HSE06 predicts that the (010) surface of Ga2AlAsSb2 [Imm2] (8.5 Å film) has an ionization potential of 5.08 eV.